Task: estimate the HSE06 hybrid DFT result for a neutral C interstitial (C_i) in Pd6TaTe in P4/mmm, no. 123 (cell size N_atoms = 32).
Answer: DOS within ~0.4 eV of E_F 0.328 states/eV per atom

Q: What does HSEsol give for a neutral La interstitial in La4Pt3Au in Pmm2 (32-atom cell)?
A: The DOS within ~0.4 eV of E_F is 0.620 states/eV per atom.

Q: What does DFT (PBEsol) give for the (100) surface of orthorhombic YFeO3 in Pnma (11.1 Å film)?
A: The DOS within ~0.2 eV of E_F is 0.485 states/eV per atom, the spin polarization near E_F is -63.74 % and the largest local spin magnetic moment μ_spin is 2.751 Bohr magnetons.

Task: estimate the HSE06 hybrid DFT result for MoNb in P4/nmm, no. 129.
Answer: DOS within ~0.2 eV of E_F 0.524 states/eV per atom

Q: What does WC give for an Al dopant on a Ta site (Al_Ta) in TaKO3 in Pm-3m, no. 221 (on 1 of 8 sublattice sites) (remark: doubtful: it includes the strain energy of another functional's geometry)?
A: The substitution energy is 5.33 eV.

Task: estimate the r2SCAN meta-GGA result for a neutral vacancy on the Cu sublattice (V_Cu) (4-fold site) in Cu3AgSr2Sb4 in P-4m2, no. 115 (relative to the pure elements, supercell of 30 atoms).
Answer: defect formation energy 0.22 eV

Q: What does HSE06 hybrid DFT give for a (11-20)-oriented AgLaSeTe surface in R-3m, no. 166 (film 4.7 angstroms in thickness)?
A: The calculated smallest valence-to-conduction band gap at the same k-point is 2.415 eV.

Task: estimate the DFT-LDA result for a neutral Y-on-In antisite defect (Y_In) in InPd4Sc2Y in R-3m, no. 166 (cell size N_atoms = 32).
Answer: DOS within ~0.4 eV of E_F 0.626 states/eV per atom